Simulation summary

Crystal  Symmetry  System  Theory  Calculated band gap [eV]
monoclinic ordered TlBr0.8I0.2  C2/m, #12  biaxially strained by +3% in the (001) plane, cell otherwise fixed  GW (G₀W₀@PBEsol)  3.25
CdSn3O4  I4mm  -  rVV10  0.72
Cd3Hg5O8  P1  at 6 GPa  HSE06+D3(BJ)  1.54
rhombohedral KB2AsO6  R-3, #148  using the KB2SbO6 cell parameters  HSE  4.81